DFT results

We ran HSE06 on an added F atom (bonded to 1 Ga at 1.97 Å, 1 Zn at 2.14 Å and 1 In at 2.21 Å; 3.0 Å into the amorphous InGaZnO4 from the interface) at an O vacancy with added H and F (charge +2; 2.9 Å into the amorphous InGaZnO4 from the interface) in a stack of amorphous SiO2 on amorphous InGaZnO4 (remark: one small model of the interface; includes a wider rearrangement of the stack) and found that its F IAO charge (ground state) is -0.55 e.
We ran HSE06 on an added F atom (bonded to 1 Si at 1.70 Å; 0.9 Å into the Si from the interface) at a regular Si-Si bond with added F (charge -1; 1.0 Å into the Si from the interface) in a stack of Si(001) with an overlayer of Si4O5N2 (remark: one small model of the interface; atoms move off their sites; a bond of the stack has broken) and found that its F IAO charge (ground state) is -0.61 e.
We ran HSE06 on an added F atom (bonded to 1 Ge at 1.75 Å; 0.3 Å into the Ge from the interface) at a Ge dangling bond (backed by three Ge) with added F (charge 0; 0.7 Å into the Ge from the interface) in a stack of nitrided GeO2 on (001) germanium (remark: one small model of the interface) and found that its F IAO charge (ground state) is -0.52 e.
When an added F atom (bonded to 1 Si at 1.57 Å; 1.9 Å into the amorphous SiO2 from the interface) at a Si dangling bond (backed by three O) with added F (charge 0; 2.6 Å into the amorphous SiO2 from the interface) in a stack of SiO2 film on the Si(001) substrate in model 4 is calculated with HSE06 (remark: one small model of the interface), the F IAO charge (ground state) is -0.54 e.